compound; space group; method; remark; result; observed
FeMgMnO6Ta; R3, rhombohedral; r2SCAN+U; -; V/N 10.9 Å³ per atom; -
Co16Zn7Zr6; Fm-3m, cubic; r²SCAN; -; "D_calc 8.17 g cm⁻³; formation energy with respect to competing phases 83 meV per atom; cohesive energy per atom 4.28 eV per atom; DOS at EF 0.69 per eV per atom"; -
GaO4Zn3; I-42m, tetragonal; r²SCAN; -; minimum over directions of the phonon-limited resistivity ρ at 300 K (r2SCAN, with SOC correction if any) 18.28 micro-ohm cm; -
Cu2HgSiTe3S; Cm; HSE; -; min[E_CB2(k) − E_CB1(k)] for k near the CBM (HSE06, up to 5 eV) 1.29 eV; -
CuIn3P2S2; P-4m2, tetragonal; r2SCAN+rVV10; -; V/N 23.2 Å³ per atom; -
CaCrO4Pr; Cmc2_1, orthorhombic; r2SCAN+U; 4f levels left out; "calculated minimum direct energy gap 3.23 eV; calculated band gap with SOC 2.99 eV"; -
Cd2SSe2Zn; Cmc2_1, orthorhombic; r2SCAN+rVV10; -; total magnetic moment per atom 0.00 Bohr magnetons per atom; -
lanthanum copper oxytelluride (LaCuOTe); P4/nmm, tetragonal; r²SCAN; -; calculated EP at the smallest direct gap 0.00 eV; -
(010)-oriented AgAl2Sc surface; Pnma, orthorhombic; r²SCAN; -; E_vac − EF 4.22 eV; -
Al3Tm2; Fdd2, orthorhombic; r²SCAN; -; "300 K resistivity of 8-nm-wide square nanowires from r2SCAN, corrected for spin-orbit interaction where applicable 59.6 micro-ohm cm; electron Drude lifetime τD at T = 300 K from r2SCAN, with spin–orbit correction if any 9.7 fs; ρph(77 K) from Ziman's formula (r2SCAN, with any SOC correction) 9.35 micro-ohm cm; plasma frequency ωp (r²SCAN, with any spin-orbit correction) 2.94 eV; (1/ρ)(dρ/dT) of the phonon-limited resistivity at 300 K in r2SCAN with any SOC correction 0.366 % per K; maximum-to-minimum directional resistivity ratio 2.35"; -
LiLuSTe; P3m1, trigonal; r2SCAN+rVV10; -; formation energy per atom -1.73 eV per atom; -
cubic calcium difluoride; -; r2SCAN+rVV10; -; calculated E_gap 7.97 eV; band gap = 12.0 eV (approximate value)